Calculated properties

α-quartz SiO2 (space group P3221), C on O's site next to interstitial Cu, charge +1, spin 1, about C1 symmetry, nucleus: C with 2 Si at 1.79 Å and 1 Cu at 1.90 Å, part of the defect and with the most spin | PBEsol on HSE06 geometries (remark: the ground state is unsure) | isotropic ¹³C hyperfine coupling constant 47.1 MHz | anisotropic ¹³C HFC A_aniso (A∥ = A_iso + 2A_aniso) -24.3 MHz | atomic spin population (Voronoi partitioning) 1.071 electrons
P absorbed interstitially just under the (110) surface of W, 1.8 × 10¹⁴ P atoms/cm², most stable position in the 2.15–4.3 Å depth range | rev-vdW-DF2 | P vib. freq. (fixed host, min. of 3 modes) 365 1/cm | wavenumber ν̃ of the second highest of three localised phosphorus vibrations in a static lattice 431 1/cm | highest of the three vibrational frequencies of P (host atoms fixed) 699 1/cm
a-SiO2 with OH:Si = 1:6 (Si36O75H6 cell), one CH4 molecule, in the limiting constriction of one cell, whose centre lies 0.54 Å from the nearest atom of the undistorted network, shortest contact 2.27 Å for H···O | rev-vdW-DF2 on r2SCAN+rVV10 geometries (remark: not checked against measurements; the glass is a bond-switching model) | permeation barrier (highest point on the lowest-barrier path through the glass, relative to the free gas) 0.90 eV | diffusion barrier (highest point on the lowest-barrier path through the glass, relative to the lowest-energy site) 1.08 eV
bare Ru(0001) slab, reaction MeSH → CH3S* + H* (by C-H scission; MeSH = methanethiol), cell footprint 1.01 nm² | r2SCAN+rVV10 | Bader partial charge on the reacting C atom in the transition-state structure -0.24 e | Bader partial charge on the reacting H atom in the transition-state structure 0.01 e
AlN (space group P63mc, hexagonal), (10-10) cleavage, wurtzite phase, interplanar distance 1.79 Å at the cut, each surface terminated by Al and N | r²SCAN | cohesive stress at a rigid separation of 1.4 Å 19.7 GPa | cohesive stress at a rigid separation of 1.9 Å 9.71 GPa | cohesive stress at a rigid separation of 2.6 Å 3.53 GPa | cohesive stress at a rigid separation of 3.6 Å 0.87 GPa
otherwise H-saturated Si(001)(2×1), reaction AsH3(g) → AsH2* + H* (dissociative adsorption; AsH2 goes to the Si atom and H to the Ge atom) at the two atoms of one dimer (bare Si and bare Ge), cell cross-section 2.36 nm² parallel to the surface | RPBE//r2SCAN+rVV10 (remark: not checked against measurements) | adsorption energy before reaction (negative if bound) -0.35 eV | E(product) − E(separated reactants) -1.56 eV
elementary step *ZnCl + *H → *Zn + *HCl over Mo(110) | RPBE//rev-vdW-DF2 (remark: this method puts whole depositions too far uphill) | ΔE_rxn (species adsorbed separately) 1.75 eV
amorphous Si3N4 with surface densities of 4.3 NH2 and 4.3 NH per nm², H2 adsorbed on a full inhibitor layer of acetylacetone (enol) (bound by Hacac + NH2* → C5H7O2* + NH3; 3.4 per nm²), cell footprint 1.16 nm² | rev-vdW-DF2//r2SCAN+rVV10 (remark: r2SCAN+rVV10 missed its lab check on layers' densities and losses; one patch of a glass that a learned potential made; the slab has a lower form) | molecular adsorption energy (negative if bound) -0.08 eV
CH3NCH2 adsorbed on tetragonal MoSi2(110) with mixed Mo/Si termination | r2SCAN+rVV10//rev-vdW-DF2 (remark: the same calculation in rev-vdW-DF2 missed its lab check) | energy of adsorption (negative = exothermic) -2.36 eV | reaction energy to form it from the gases CH4, NH3 and H2 1.14 eV
Zn-doped monoclinic Hf0.5Zr0.5O2 (P21/c) with Zn on 9.38% of cation sites and charge-compensating vacancies on 4.69% of O sites, σ = 0, single SQS configuration, Zr15Hf14Zn3O61 | r2SCAN+rVV10 | cell angle beta 99.3 ° | cell volume normalized per cation site 34.60 Å³
pristine p(2×2)-reconstructed Si(100) with buckled dimers, surface Si atom (bonded to 3 Si, and to N of the adsorbate; 0.4 Å below the adsorbate-free surface's top heavy atom) beside intact adsorbed HNMe2, at a coverage of 0.85/nm² | PBEsol ΔSCF on r2SCAN+rVV10 geometries | Si 2p3/2 core-level binding energy (CLBE, from the surface's pre-adsorption vacuum level, aligned to one measured peak) 105.01 eV | Si 2p3/2 core-level shift with respect to the substrate line 0.67 eV
TaSi2 (space group P6222, hexagonal), cobalt interstitial migration | r²SCAN | QTAIM charge of Co in the ground-state configuration -1.99 e | local magnetic moment on Co in the most stable configuration 0.0 μ_B | defect relaxation volume in the ground state 12.7 Å³ | minimum Co-Si distance in the ground state 2.09 Å | minimum Co-Ta distance in the ground state 2.67 Å